bare Cu(111) slab, MoF6 adsorbed, 0.88 nm² cell; optB88-vdW//r²SCAN+rVV10 (remark: not checked against measurements); molecular adsorption energy (negative if bound) -1.04 eV
a 2-atom Mo cluster on Ag(111), lowest form found, unreacted with the surface; r²SCAN+rVV10 (remark: this method missed its lab check); binding energy per atom against isolated adatoms (positive if bound) 1.07 eV; energy to detach one atom as an isolated adatom 2.13 eV; energy per atom relative to the bulk metal 2.98 eV; binding energy per atom against free atoms (positive if bound) 3.01 eV
added hydrogen atom in amorphous W2N, mean over cells, at the most stable site; r2SCAN meta-GGA (remark: a learned potential made the glass); distance from H to the nearest host atom 1.60 Å; coordination number of H 2.3
alpha-quartz SiO2 (space group P3221), Au on Si's site, charge +1, spin 1, about C1 symmetry, nucleus: O with 2 Si at 1.59 to 1.63 Å, 4.06 Å from the atom with the most spin; PBEsol on HSE06 geometries; isotropic ¹⁷O hyperfine coupling a -1.05 MHz; axial ¹⁷O hyperfine coupling b (A∥ = a + 2b) -5.89 MHz; quadrupole coupling eQVzz/h of ¹⁷O -4.34 MHz; net spin on the atom (in its Voronoi cell) 0.071 electrons
the reaction CH3CHCH* → CH3CCH* + H* on Al/Sc-terminated Al3Sc(111); optB88-vdW//rev-vdW-DF2 (remark: not checked against measurements); reaction energy (each species adsorbed separately) -0.33 eV
Ta5GeB2 (space group I4/mcm), r2SCAN structure; r²SCAN+SOC; ballistic conductance per area (across the (001) plane) 0.340 ×10¹⁵ S/m²; ballistic conductance per area (across the (100) plane) 0.382 ×10¹⁵ S/m²; ballistic conductance per area (across the (110) plane) 0.378 ×10¹⁵ S/m²; ballistic conductance per area (across the (101) plane) 0.372 ×10¹⁵ S/m²; ballistic conductance per area (across the (111) plane) 0.375 ×10¹⁵ S/m²
C2H6(a) → 2 CH3(a) over Ru(0001); harmonic transition-state theory on r²SCAN+rVV10//rev-vdW-DF2 (remark: the same calculation in rev-vdW-DF2 missed its lab check on barriers); log10 of the forward rate constant in s⁻¹ (200 °C) -8.4; log10 of the forward rate constant in s⁻¹ (300 °C) -4.9; log10 of the forward rate constant in s⁻¹ (400 °C) -2.5; log10 of the backward rate constant in s⁻¹ (300 °C, per site at unit coverages) -10.5; log10 of the reaction probability per collision from the gas (300 °C) -16.0
polar o-HfO2 with 3.12% of the cations replaced by Ba and 1.56% of the O sites left vacant as compensation, (111) film at +3% biaxial strain, one quasi-random Hf31BaO63 cell, uniform polarization reversal with the polar and spacer layers swapping roles; r²SCAN+rVV10 (remark: this method missed its lab check; real films switch at far lower fields); intrinsic coercive field from the path's steepest slope (forward) 9.5 MV/cm; intrinsic coercive field from the path's steepest slope (backward) 9.6 MV/cm